First-principles data

Platinum at the ruthenium position in tetragonal MgSc₃Ru₂ (space group #123) (sublattice concentration 1/8) was studied in HSE12, where its electronic DOS in a window of about ±0.4 eV centered on the Fermi energy equals 0.362 states/eV per atom.